Calculated properties

RuSi (ruthenium monosilicide) (No. 221), relaxed [100] tensile loading at a fixed hydrostatic pressure of −2 GPa, stress and strain measured from equilibrium at that pressure by r2SCAN -> enthalpy change ΔH at a tensile strain of 1% 1.8 meV atom⁻¹, enthalpy change ΔH at a tensile strain of 2.5% 10.6 meV atom⁻¹, enthalpy change ΔH at a tensile strain of 5% 40.3 meV atom⁻¹, enthalpy change ΔH at a tensile strain of 7.5% 84.6 meV atom⁻¹
TiN (titanium nitride) (No. 225), constant hydrostatic P = 8 GPa, tension ∥ [111], other σ_ij relaxed, σ and ε referenced to the state under P alone by r2SCAN (remark: past the first instability in r2SCAN) -> enthalpy change ΔH at a tensile strain of 17.5% 371.8 meV atom⁻¹